{"formula": "bare Cu(111)", "case": "Ta atom (bonded to 5 F, and to Cu of the surface) of intact adsorbed TaF5, coverage 1.14 per nm²", "xc": "r2SCAN+rVV10", "shortest Ta-F bond distance [angstrom]": 1.84, "length of the longest tantalum–fluorine bond [angstrom]": 1.91, "Ta–Cu(surf) bond length [angstrom]": 2.95, "vertical position with respect to the top non-H surface atom prior to adsorption [angstrom]": 2.8}